Q: What does r2SCAN+rVV10 give for Mg2Ga4Ge (space group I4/mmm)?
A: The ρ is 5.10 g/cm3, the formation energy with respect to competing phases is 51 meV per atom, the atomization energy per atom is 2.93 eV per atom and the total DOS at the Fermi energy is 0.22 per eV per atom.

Q: What does hybrid DFT (HSE06) give for K2GeAs2 (space group Ibam)?
A: The calculated lowest direct bandgap is 1.69 eV.

Q: What does hybrid DFT (HSE06) give for CsBiHgTe3 (space group Cmcm)?
A: The calculated lowest direct bandgap is 1.15 eV and the calculated E_g (with SOC) is 0.44 eV.

Q: What does DFT (r2SCAN) give for La2Ni4SnSb3 (space group P-4m2)?
A: The total magnetic moment per atom is 0.00 μ_B/atom.